First-principles data

Calculations on Ca3CuAg2 (P4/mmm) with BLYP yield a formation energy of -0.37 eV per atom.
With r2SCAN+D3(BJ), we obtain for Ba2Sc2O5 (C2/m) a formation energy of -3.43 eV per atom.
With DFT-LDA, we obtain for IrZnCuGa (F-43m) a formation energy of -0.10 eV per atom.
Calculations on ordered MgHf0.5Zr0.5Rh2 (P4/mmm) with r2SCAN meta-GGA yield a formation energy of -0.88 eV per atom.
Calculations on Co2Si (P-62m) with MS2 (remark: doubtful: it includes the strain energy of another functional's geometry) yield a formation energy of -0.34 eV per atom. Experiment gives Co2Si (Pnma) a formation enthalpy of -0.4049 eV/atom (298 K).
With r2SCAN meta-GGA, we obtain for LaTaN2O (Ima2) a formation energy of -2.25 eV per atom.
With rVV10, we obtain for TlIn3H4Te4 (P1) a formation energy of -0.13 eV per atom.
Calculations on ScCu2AlO4 (P-3m1) with rev-vdW-DF2 yield a formation energy of -2.35 eV per atom.
Calculations on ReCoGe (P6_3/mmc) with HSE06 hybrid DFT yield a formation energy of 0.42 eV per atom.
Calculations on Zr3ON (R32) with SevenNet-0 (machine-learned potential) yield a formation energy of -1.73 eV per atom.
With r2SCAN meta-GGA, we obtain for LaCuSi (P6_3/mmc) a formation energy of -0.67 eV per atom.
With HSE06 hybrid DFT, we obtain for ordered In0.4Ga0.4Al0.2Sb (R3m) a formation energy of -0.23 eV per atom.
With GGA-PBEsol, we obtain for Ti2Sn (P6_3/mmc) a formation energy of -0.41 eV per atom.
Calculations on FeCdSn2SbAs3 (Cm) with PET-OMat-S (machine-learned potential) (remark: not the ground state) yield a formation energy of 0.04 eV per atom.
With PET-MAD-S 1.6 (machine-learned potential), we obtain for Ga5N4As (Imm2) a formation energy of -0.44 eV per atom.
With r2SCAN meta-GGA, we obtain for LaCuGa2 (R-3m) a formation energy of -0.55 eV per atom.
Calculations on Ge3Ga3Sb3SeS2 (P31m) with r2SCAN+D3(BJ) yield a formation energy of -0.29 eV per atom.
Calculations on ordered Ge0.2Si0.8C (I-4) with HSE06 hybrid DFT (remark: doubtful: it includes the strain energy of another functional's geometry) yield a formation energy of -0.18 eV per atom.
Calculations on FeCo3B2 (Fmm2) with WC (remark: doubtful: it includes the strain energy of another functional's geometry) yield a formation energy of -0.30 eV per atom.
With GGA-PBEsol, we obtain for NbCoP (P-62m) a formation energy of -0.94 eV per atom.
With vdW-DF3-opt1, we obtain for Au2CdSnS3Se (Cm) a formation energy of -0.26 eV per atom.
With GGA-PBEsol, we obtain for Ta6C5 (C2/m) a formation energy of -0.72 eV per atom.
Calculations on Mg2PdNi (P4/mmm) with TPSS yield a formation energy of -0.37 eV per atom.
With HSE06 hybrid DFT, we obtain for ZnScAsSe (R3m) a formation energy of -0.96 eV per atom.
Calculations on Ti2HgI2Br2 (C2/m) with revTPSS (remark: doubtful: it includes the strain energy of another functional's geometry) yield a formation energy of -0.86 eV per atom.
With MACE-MPA-0 (machine-learned potential), we obtain for RbScTe2 (P6_3/mmc) a formation energy of -1.27 eV per atom.
With LAK, we obtain for Ba2Cu (Amm2) (remark: doubtful: it includes the strain energy of another functional's geometry) a formation energy of 0.07 eV per atom.
Calculations on Ti4B3C (Cm) with r2SCAN meta-GGA yield a formation energy of -0.85 eV per atom.
Calculations on ordered Mg0.5Zn0.5Se (R-3m) with GGA-PBEsol yield a formation energy of -0.81 eV per atom.
Calculations on Zr2MoAg (P4/mmm) with r2SCAN+SOC yield a formation energy of -0.09 eV per atom.
Calculations on ordered In0.4Ga0.2Al0.4N (R3m) with GGA-PBEsol yield a formation energy of -0.59 eV per atom.
With r2SCAN meta-GGA, we obtain for Be2PN3 (Cmc21) a formation energy of -1.17 eV per atom.